DFT results

- Ga dangling bond (backed by three N) with added H near the interface of SiO2 on the polar faces of Al0.25Ga0.75N, in the Al0.25Ga0.75N layer, 0.5 Å from its metal-polar (0001) boundary with SiO2 (interface 1): HISS (remark: one site in one model; a metastable level in HSE06; a lower structure may be missing; a nearby site is lower; a lower state of another sort isn't counted; the same calculation in HSE06 missed its lab check) transition level above valence band of Al0.25Ga0.75N (+1/0) 1.30 eV
- amorphous Al2O3 surface with an OH density of 7.2 nm⁻², Mo(C6H6)2 adsorbed, in-plane cell area 1.11 nm²: transition-state theory on HSE06-D3(BJ)//r²SCAN+rVV10 (remark: not checked against measurements; a structure isn't fully relaxed; one patch of a glass that a learned potential made; the slab has a lower form) Arrhenius activation energy of molecular desorption (250 °C) 0.91 eV, log10 of the rate constant of molecular desorption in s⁻¹ (150 °C) 5.6, log10 of the rate constant of molecular desorption in s⁻¹ (250 °C) 7.7, log10 of the rate constant of molecular desorption in s⁻¹ (350 °C) 9.1, log10 of the rate constant of molecular desorption in s⁻¹ (450 °C) 10.1
- Cu2O(100) with 5.6 bridging OH per nm² (a model of copper's native oxide), H2O adsorbed on a full inhibitor layer of bis(dimethylamino)dimethylsilane (bound by SiMe2(NMe2)2 + H* → SiC4H12N* + C2H7N; 1.4 per nm²), 1.43 nm² cell, gas at 10 Pa: transition-state theory on HSE06-D3(BJ)//r²SCAN+rVV10 (remark: r2SCAN+rVV10 missed its lab check on layers' densities and losses) log10 of the equilibrium fractional coverage by the intact molecule, ignoring reactions (250 °C) -7.2
- alpha-Ge, substitutional Au atom: HSE (remark: an unsure finite-size correction; unreliable, as a larger cell changes the relaxation energy greatly; this method missed its lab check on levels) mean phonon energy (electron capture at charge 0) 22 meV
- reaction 3/2 MoSi2(s) + MoF6(g) → 1/2 Mo5Si3(s) + 3/2 SiF4(g): optB88-vdW//rev-vdW-DF2 (remark: this method missed its lab check, putting depositions too far uphill) electronic reaction energy -5.60 eV, reaction free energy with each gas at 1 bar (200 °C) -5.95 eV, reaction free energy with each gas at 1 bar (300 °C) -6.03 eV, reaction free energy with each gas at 1 bar (400 °C) -6.10 eV
- corundum-type Ga2O3, W-on-Ga substitution: DD-RSH-CAM (remark: spin-orbit coupling matters here, and is left out; less sure for a partly filled d or f shell; the host's gap may be too wide) transition level above valence band (+3/+2) 3.49 eV, transition level below conduction band (+3/+2) 2.41 eV, transition level above valence band (+2/+1) 4.10 eV, transition level below conduction band (+2/+1) 1.81 eV, transition level above valence band (+1/0) 4.92 eV, transition level below conduction band (+1/0) 0.98 eV
- Mo(NH)(OH)* decomposition to MoO(NH)* + H* over Mo/N-terminated β-Mo2N(001): optB88-vdW//rev-vdW-DF2 (remark: the same calculation in rev-vdW-DF2 missed its lab check) activation barrier from the adsorbed reactant 0.93 eV
- a Ga dangling bond (backed by two As and one O) near the interface of Al2O3 on Ga-terminated GaAs(001), 0.8 Å into the GaAs from interface 1, the upper cation-terminated (001) face of GaAs against Al2O3, total charge 0, reaction: Ga• + H2 → Ga-H + H: HSE06 + transition-state theory with a kT/h prefactor (remark: one path at one site in one model; the released atom ends up bonded, not free; not checked against measurements) log10 of the zero-point-corrected forward rate per second (at 125 °C) 5.6, log10 of the zero-point-corrected forward rate per second (at 400 °C) 8.8, log10 of the zero-point-corrected reverse rate per second (at 125 °C) 3.2, log10 of the zero-point-corrected reverse rate per second (at 400 °C) 7.4
- the gas-phase dissociative ionization e⁻ + Nb(NtBu)Cl → NbCl⁺ + NtBu + 2 e⁻: r²SCAN-D4//ωB97X-D3(BJ) (remark: not checked against measurements) thermochemical threshold energy at 0 K 12.60 eV
- O(2×1)/Mo(110) with threefold-hollow adsorption at θ_O = 0.5, C atom (bonded to 3 H and N; C-N 1.48 Å; one of 5 alike) of intact adsorbed HfCp(NMe2)3, θ = 0.89 nm⁻²: RPBE ΔSCF on r²SCAN+rVV10 geometries (remark: its lab check passed, but had no case like this; at best metastable, as a reacted form is lower) core-level C 1s binding energy (from the Fermi level, calibrated to one measured line) 285.15 eV
- a free-standing (010) film of 6 cation layers cut from polar orthorhombic (Pca21) Hf0.5Zr0.5O2, polar axis c, Hf and Zr in alternate planes, with 2 × (O replaced by 2 F) on each face per 27 Å² cell: one-shot HSE06 on r²SCAN+rVV10 orbitals and geometries (remark: not checked against measurements; it may have no barrier to the lower form; only metastable; the k-mesh can miss a band edge) electron affinity (from the bulk band edge, mean of both faces) 2.72 eV
- 2H-phase WS2 (P63/mmc) with 1% As-for-S substitution (dopant concentration 3.7×10²⁰ cm⁻³), bulk layered host at its undoped r2SCAN+rVV10 lattice constants, regularly spaced neutral dopants, without spin-orbit effects: TASK on r²SCAN+rVV10 geometries (remark: the same calculation in HSE06 missed its lab check) optical effective mass of the holes 0.699 m_e, unscreened plasma energy 0.852 eV
- IrSi(011) surface reaction cyclo[CH2CH2CH2CH2CH2CH2CH2CH]* → cyclo[CH2CH2CH2CH2CH2CH2CHCH]* + H* (silicon termination, unit cell with b < a < c): harmonic transition-state theory on RPBE//rev-vdW-DF2 log10 of the forward rate constant in s⁻¹ (200 °C) 2.8, log10 of the forward rate constant in s⁻¹ (300 °C) 4.6, log10 of the forward rate constant in s⁻¹ (400 °C) 5.9, log10 of the backward rate constant in s⁻¹ (300 °C, per site at unit coverages) 8.1
- 2H-WSe2 [P63/mmc], interstitial Co: DD-RSH-CAM (remark: a lower state may be missing; this method missed its lab check on levels) zero phonon line (electron capture at charge +2) 1.01 eV, relaxation energy (electron capture at charge +2) 0.05 eV, emission peak if radiative (electron capture at charge +2) 0.96 eV, emission width at 300 K (electron capture at charge +2) 0.12 eV
- iron–tantalum neutral-atom pair in isolation, minimum-energy electronic state among those found: scalar-relativistic r²SCAN energy of the next electron configuration found above the lowest (0.3 Å apart) 0.74 eV, energy of the next electron configuration found above the lowest (0.4 Å apart) 0.38 eV, energy of the next electron configuration found above the lowest (0.45 Å apart) 0.17 eV, energy of the next electron configuration found above the lowest (0.6 Å apart) 0.07 eV, energy of the next electron configuration found above the lowest (0.7 Å apart) 0.29 eV, energy of the next electron configuration found above the lowest (0.8 Å apart) 0.49 eV
- Si3N4 capped with SiO2, N atom (bonded to 3 Si at 1.67 to 1.84 Å; 1.8 Å from the defect's centre; 1.8 Å into the amorphous Si3N4 from the interface) at a Si dangling bond (backed by two N and one O) (charge 0; spin moment 1 μB; 0.7 Å into the amorphous Si3N4 from the interface) in a stack: HSE06 ΔSCF (remark: atoms' shifts narrowly missed their lab check; one small model of the interface; the mean of any spin-split line) core-level N 1s binding-energy shift (relative to the same atom without the defect) -0.04 eV
- the reaction CH3NH* → CH3* + NH* on Al-terminated θ-CuAl2(001): rev-vdW-DF2 C-N distance in the transition state (breaking bond) 2.19 Å, magnitude of the transition state's imaginary frequency (rigid slab) 555 cm-1, net Bader charge on the adsorbate in the transition state -1.43 e, zero-point correction to the forward barrier -0.17 eV
- amorphous InGaZnO4 with 6.9 OH per nm², band of the Ga-O stretch of OH bonded to Ga (mixed with the bend of OH bonded to two Zn; the lower in wavenumber of 2 such; one mode per cell), 1.2 nm² cell: GGA-PBEsol (remark: not checked against measurements; one small patch, and a learned potential made the glass; rough, from few k-points) infrared intensity (per cell, summed over both in-plane directions) 39 km/mol
- reaction AlH(N(CH3)3)* → Al(N(CH3)3)* + H* on Al-terminated Al3Ta(110): r²SCAN+rVV10//rev-vdW-DF2 (remark: this method puts whole depositions too far uphill) reaction energy (each species adsorbed separately) 0.58 eV
- RuAl [#221], Mg-on-Al substitution: r²SCAN Bader charge of Mg 1.60 e, magnetic moment of Mg 0.0 μB, relaxation volume 2.9 Å³, shortest Mg-Ru distance 2.63 Å, shortest Mg-Al distance 2.97 Å
- unsupported (001) nanosheet comprising 4 cationic layers of orthorhombic Pca21-ZrO2, c as polar axis, positive polar surface functionalized with OH⁻ and negative one with H⁺, areal density 1 per 27 Å² each: r²SCAN+rVV10 (remark: the same calculation in HSE06 missed its lab check; sensitive to the arrangement of H; the k-mesh can miss a band edge) ionisation energy (from the bulk band edge, polarization's positive face) 6.89 eV, ionisation energy (from the bulk band edge, polarization's negative face) 6.95 eV
- bare Si(001) slab with the (2×1) reconstruction, band of the Si-H stretch of SiH2 bonded to C and Ge (2 modes per cell) at the reacting site after the step SiH3CH3(g) → SiH2CH3* + H* (at the two atoms of one dimer (bare Si and bare Ge)), 2.4 nm² per periodic cell: GGA-PBEsol (remark: not checked against measurements; the product may have lower forms) infrared intensity (per cell, field normal to the surface) 19 km/mol
- surface reaction SiCl4_ads → SiCl3_ads + Cl_ads on CoSi(100), Co/Si termination: harmonic transition-state theory on optB88-vdW//rev-vdW-DF2 (remark: the same calculation in rev-vdW-DF2 missed its lab check on barriers) log10 of the forward rate constant in s⁻¹ (200 °C) 6.7, log10 of the forward rate constant in s⁻¹ (300 °C) 7.7, log10 of the forward rate constant in s⁻¹ (400 °C) 8.5, log10 of the backward rate constant in s⁻¹ (300 °C, per site at unit coverages) -2.7, log10 of the reaction probability per collision from the gas (300 °C) -2.4
- gas-phase reaction MoCp(allyl)(CO)2 → MoCp(CO)2 + allyl: a collision-limit estimate on CCSD(T)//PBE0-D3(BJ) (remark: not checked against measurements; a ground state's spin is unsure; the program warned about an electronic state) log10 of an upper bound on the high-pressure rate constant in s⁻¹ (200 °C) -18.5, log10 of an upper bound on the high-pressure rate constant in s⁻¹ (300 °C) -11.7, log10 of an upper bound on the high-pressure rate constant in s⁻¹ (400 °C) -6.9
- unsupported (101) nanosheet comprising 7 cationic layers of orthorhombic Pca21-HfO2, polar axis along c, clean surfaces: r²SCAN+rVV10 (remark: the same calculation in HSE06 missed its lab check; it may have no barrier to the lower form; only metastable; the k-mesh can miss a band edge) ionisation energy (from the bulk band edge, polarization's positive face) 5.62 eV, ionisation energy (from the bulk band edge, polarization's negative face) 7.93 eV
- Si3Ge (space group P-4m2) in which Al replaces 6.25% of the Ge atoms (7.5×10²⁰ cm⁻³), long-range-ordered alloy, regularly spaced neutral dopants, constrained to the pristine r2SCAN cell, no SO coupling: HSE06 on r²SCAN geometries (remark: this method missed its lab check) optical effective mass along c (undoped host with as many holes in rigid bands) 0.347 m_e, optical effective mass perpendicular to c (undoped host with as many holes in rigid bands) 0.349 m_e
- gaseous P(NH2), name: amidophosphorus: binary-encounter-Bethe (BEB) theory on Hartree-Fock orbitals with an ωB97M-V threshold (remark: not checked against measurements; a ground state's spin is unsure) electron-impact ionization rate coefficient (Maxwellian electrons, kT = 2 eV) 4.7e-16 m³/s, electron-impact ionization rate coefficient (Maxwellian electrons, kT = 3 eV) 2.6e-15 m³/s, electron-impact ionization rate coefficient (Maxwellian electrons, kT = 5 eV) 1.3e-14 m³/s, electron-impact ionization rate coefficient (Maxwellian electrons, kT = 10 eV) 5.4e-14 m³/s
- one B atom on free-standing monolayer h-BN with a divacancy: HSE06-D3(BJ) on r²SCAN+rVV10 geometries (remark: barely checked against measurements) binding energy (at its deepest site, against the free atom, positive if bound) 10.53 eV, energy relative to an adatom on the pristine sheet (at its deepest site) -9.93 eV
- W [#229], free-standing 1.04 nm diameter [110] nanowire, temperature 300 K, axial current flow, 24 atoms in the 1D unit cell: PBEsol on rescaled r²SCAN geometries (remark: not checked against measurements) ballistic conductance 6.95 G₀, ballistic conductance per cross-sectional area 0.637 ×10¹⁵ S/m², ratio to the bulk's ballistic conductance per area 0.702, ratio to the bulk's conductivity (at the same constant relaxation time) 0.250, share of the ballistic conductance in the majority spin channel 48 %
- the gas-phase reaction ReO3(OMe) → ReO3 + OMe: ωB97M-V//PBE0-D3(BJ) (remark: not checked against measurements) bond dissociation enthalpy at 298 K 385.1 kJ/mol, Gibbs energy of reaction at 298 K and 1 bar 335 kJ/mol, Gibbs energy of reaction at 500 K and 1 bar 300 kJ/mol, Gibbs energy of reaction at 700 K and 1 bar 265 kJ/mol
- cubic In2O3, F–H complex (F_i–H_i), charge 0, C1 symmetry, local vibrational mode: the highest of 6, mainly a stretch of O-H: r²SCAN harmonic wavenumber 3456 cm-1, harmonic wavenumber (D in place of the defect's H) 2513 cm-1, harmonic wavenumber (¹⁸O in place of ¹⁶O at an O 0.98 Å from the defect's H) 3445 cm-1
- dissociative electron attachment to gas-phase Se(NH2) giving NH2⁻ and Se: PBE0-D3(BJ)//ωB97X-D3(BJ) (remark: not checked against measurements) thermochemical threshold energy at 0 K 2.26 eV